indium gallium aluminum arsenide InGa2Al2As5 (Cm) by PET-MAD-S 1.6+D3(BJ) (machine-learned potential) → energy of formation -0.48 eV per atom
lutetium vanadium chromium oxide Lu2VCrO6 (P4/mmm) by PBEsol → density of states within about 0.2 eV of the Fermi level 0.347 states/eV per atom, spin polarisation near the Fermi level 29.60 %, largest spin moment on one atom 2.413 μB
CdZnO2 (Cm), Cm order with 50% unlike pairs by r2SCAN → volume 14.1 Å³ per atom
tantalum tungsten molybdenum phosphide TaWMo4P6 (Pmm2), biaxially strained by +1.6% in the (010) plane by PBE → density of states within about 0.4 eV of the Fermi level 0.425 states/eV per atom
Hg5Se4Te (I-4m2) by PBEsol → volume 30.1 Å³ per atom
NiAs-type TiAs (P63/mmc), biaxially strained by +1.6% in the (0001) plane by PBE → volume 18.3 Å³ per atom
strontium hafnium titanium nitride Sr2HfTiN4 (C2/m) by SevenNet-l3i5 (machine-learned potential) → energy of formation -1.28 eV per atom
Si2CO6 (C222) by SevenNet-l3i5 (machine-learned potential) → volume 11.8 Å³ per atom
antiperovskite Ca3PbO, external pressure of 1 GPa by PBEsol → bulk modulus 62 GPa
zinc-blende CdTe (F-43m), -4.5% uniaxial strain along [111], other dimensions held by HSE06@PBE → calculated band gap 1.24 eV [observed: unstrained CdTe (zinc blende, F-43m): band gap 1.5 eV]
indium gallium antimonide In2GaSb3 (I-4m2) by PET-OMAD-S (machine-learned potential) (remark: without LO-TO splitting) → top optical phonon 199 cm⁻¹
CdZn3S2Se2 (R3m), +2.4% biaxial strain in the (11-20) plane by r2SCAN → calculated smallest direct gap 1.494 eV
indium scandium aluminum nitride InScAl2N4 (P-42m) by PBEsol → energy of formation -1.08 eV per atom
ordered Cd0.5Zn0.5Se (P3m1), cell parameters taken from CdZnS2 by PBEsol+D3 → mean electron mass 0.10 electron masses
cubic perovskite CaSnO3 (Pm-3m) by PBEsol → mean electron mass 0.22 electron masses
ordered Sc0.125In0.875N (C2/m) by rev-vdW-DF2 (remark: doubtful: it includes the strain energy of another functional's geometry) → energy of formation -0.09 eV per atom
tungsten molybdenum silicide WMoSi (P3m1) by PET-OMat-S (machine-learned potential) → elastic constant C11 220.8 GPa, elastic constant C12 223.5 GPa, elastic constant C13 194.4 GPa, elastic constant C33 370.7 GPa, elastic constant C44 27.87 GPa
La2ScTa intermetallic (Pmm2) by SCAN → density of states within about 0.2 eV of the Fermi level 1.131 states/eV per atom, mean Fermi velocity 2.706 10⁵ m/s
gadolinium oxide Gd2O3 (P-4m2) by LDA+U → net moment 2.80 μB per atom
Mg3PAs (Pmm2) by SevenNet-l3i5 (machine-learned potential) → lowest optical phonon at the zone centre (negative if imaginary) 105.0 cm⁻¹
HgCuAs (P4/nmm) by PBE → density of states within about 0.2 eV of the Fermi level 0.346 states/eV per atom
Ga2Al3NP4 (Cm), biaxially strained by -0.5% in the (100) plane by PBEsol → energy relative to the unstrained cell 0.569 meV/atom, mean in-plane stress, positive in tension -0.985 GPa
AgInSn intermetallic (Imm2) by PBEsol → energy of formation 0.04 eV per atom
half-Heusler YPtSb by r2SCAN → lowest optical phonon at the zone centre (negative if imaginary) 125.1 cm⁻¹